r2SCAN run on Mg2Ni2Sn in C2/c finished: average Mg Bader charge = 1.57 e, average Ni Bader charge = -1.22 e, average Sn Bader charge = -0.71 e
r2SCAN+rVV10 run on Ag2HgSnSe3S in Cm finished: average Ag Bader charge = 0.35 e, average Hg Bader charge = 0.47 e, average Sn Bader charge = 1.34 e, average Se Bader charge = -0.58 e, average S Bader charge = -0.77 e
r2SCAN run on pentavanadium octasulfide (V5S8) in C2/m finished: average V Bader charge = 1.53 e, average S Bader charge = -0.95 e
r2SCAN+rVV10 run on RbSb2Se4 in P-1 finished: average Rb Bader charge = 0.82 e, average Sb Bader charge = 0.96 e, average Se Bader charge = -0.68 e
r2SCAN+U+rVV10 run on PbSnVCl6 in P-31c finished: average Pb Bader charge = 1.35 e, average Sn Bader charge = 1.39 e, average V Bader charge = 1.45 e, average Cl Bader charge = -0.70 e
r2SCAN+rVV10 run on Bi2SnS4 in C2/m finished: average Bi Bader charge = 1.34 e, average Sn Bader charge = 1.14 e, average S Bader charge = -0.95 e
r2SCAN+rVV10 run on La2CoS in Cmcm finished: average La Bader charge = 1.36 e, average Co Bader charge = -1.13 e, average S Bader charge = -1.59 e
r2SCAN+U run on Cu3GeCl2F6 in C2/m finished: average Cu Bader charge = 0.93 e, average Ge Bader charge = 2.79 e, average Cl Bader charge = -0.53 e, average F Bader charge = -0.75 e
r2SCAN run on Gd(SeO3)Cl in Pnma finished: average Gd Bader charge = 2.24 e, average Se Bader charge = 2.13 e, average Cl Bader charge = -0.76 e, average O Bader charge = -1.20 e
r2SCAN run on Ca5Ni2 in C2/c finished: average Ca Bader charge = 1.11 e, average Ni Bader charge = -2.78 e
r2SCAN run on Na3PO3Se in R3c finished: average Na Bader charge = 0.88 e, average P Bader charge = 3.19 e, average O Bader charge = -1.61 e, average Se Bader charge = -1.00 e
r2SCAN run on Pd5Pt6Sb in Immm finished: average Pd Bader charge = 0.08 e, average Pt Bader charge = -0.24 e, average Sb Bader charge = 1.02 e
r2SCAN run on LaAuAsO in P4/nmm finished: average La Bader charge = 2.01 e, average Au Bader charge = -0.27 e, average As Bader charge = -0.39 e, average O Bader charge = -1.35 e
r2SCAN run on CeCr2Al20 in Fd-3m finished: average Ce Bader charge = 1.05 e, average Cr Bader charge = -1.54 e, average Al Bader charge = 0.10 e
r2SCAN run on Hf6CrSb2 in P-62m finished: average Hf Bader charge = 0.90 e, average Cr Bader charge = -1.71 e, average Sb Bader charge = -1.84 e
r2SCAN run on Y2ScInN in P4/mmm finished: average Y Bader charge = 1.52 e, average Sc Bader charge = 1.42 e, average In Bader charge = -2.38 e, average N Bader charge = -2.10 e
r2SCAN+rVV10 run on C15H11F2NO in P-1 finished: average C Bader charge = 0.18 e, average H Bader charge = 0.11 e, average O Bader charge = -1.23 e, average N Bader charge = -1.23 e, average F Bader charge = -0.69 e
r2SCAN run on Ti2Ta4Ga3C3 in C2/c finished: average Ti Bader charge = 1.48 e, average Ta Bader charge = 1.36 e, average Ga Bader charge = -0.78 e, average C Bader charge = -2.02 e
r2SCAN+rVV10 run on C15H13FN2O in P21 finished: average C Bader charge = 0.19 e, average H Bader charge = 0.13 e, average O Bader charge = -1.26 e, average N Bader charge = -1.31 e, average F Bader charge = -0.69 e
r2SCAN+rVV10 run on AgSb2Se4 in C2/m finished: average Ag Bader charge = 0.40 e, average Sb Bader charge = 1.02 e, average Se Bader charge = -0.61 e
r2SCAN run on Ti2Nb3Sn2 in C2/m finished: average Ti Bader charge = 0.87 e, average Nb Bader charge = 0.10 e, average Sn Bader charge = -1.03 e
r2SCAN run on CaNi4SbP2 in P4/mmm finished: average Ca Bader charge = 1.38 e, average Ni Bader charge = -0.04 e, average Sb Bader charge = 0.11 e, average P Bader charge = -0.66 e
r2SCAN+rVV10 run on KTl3U2S6 in C2/m finished: average K Bader charge = 0.80 e, average Tl Bader charge = 0.60 e, average U Bader charge = 2.08 e, average S Bader charge = -1.13 e
r2SCAN run on ScZr2TiCo2 in Ibam finished: average Sc Bader charge = 1.29 e, average Zr Bader charge = 1.08 e, average Ti Bader charge = 1.03 e, average Co Bader charge = -2.25 e
r2SCAN+U run on Ba4YPu3O12 in P-1 finished: average Ba Bader charge = 1.58 e, average Y Bader charge = 2.21 e, average Pu Bader charge = 2.44 e, average O Bader charge = -1.32 e
r2SCAN run on MnNi2AgN in P4/mmm finished: average Mn Bader charge = 1.07 e, average Ni Bader charge = 0.33 e, average Ag Bader charge = -0.35 e, average N Bader charge = -1.39 e
r2SCAN run on La2OsO5 in I4/m finished: average La Bader charge = 2.20 e, average Os Bader charge = 1.75 e, average O Bader charge = -1.23 e
r2SCAN+rVV10 run on C17H16N2O5 in Cc finished: average C Bader charge = 0.19 e, average H Bader charge = 0.08 e, average O Bader charge = -0.83 e, average N Bader charge = -0.14 e
r2SCAN run on RaAuF6 in P-1 finished: average Ra Bader charge = 1.82 e, average Au Bader charge = 1.89 e, average F Bader charge = -0.62 e
r2SCAN+U run on Cs2Ni(NO3)4 in P-1 finished: average Cs Bader charge = 0.94 e, average Ni Bader charge = 1.37 e, average N Bader charge = 0.89 e, average O Bader charge = -0.57 e
r2SCAN run on Sr2Cu2Ga in C2/c finished: average Sr Bader charge = 1.27 e, average Cu Bader charge = -0.85 e, average Ga Bader charge = -0.83 e
r2SCAN+rVV10 run on In2Ga3Bi2 in C2/m finished: average In Bader charge = 0.24 e, average Ga Bader charge = -0.06 e, average Bi Bader charge = -0.15 e